Computed values

formula, symmetry, method, remark, calculated bandgap energy [eV], measured
Ag2CrS3, Cmc21, r²SCAN+rVV10, -, 0.00, -
CaBiBrCl, No. 166, r²SCAN+rVV10, -, 0.91, -
TlPtO3, No. 12, rev-vdW-DF2, -, 1.31, -
Li4Co3CrO8, No. 166, r²SCAN+U, -, 2.30, -
Na6Ba10W5O28, No. 82, HSE06, -, 4.04, -
BeCO3, No. 174, HSE06, -, 6.49, -
RbTbCdTe3, Cmcm, HSE06, 4f levels left out, 2.24, -
NaCu4Se3, No. 166, r2SCAN, -, 0.00, -
TlLuMg3S5, P2/m, HSE06 with spin-orbit coupling, -, 2.23, -
CuCl, No. 84, r²SCAN+rVV10, -, 2.10, CuCl (F-43m): band gap = 3.31 eV
BaYFe4O7, No. 4, r²SCAN+U, -, 1.68, -
TaBO4, No. 141, HSE06, -, 5.26, -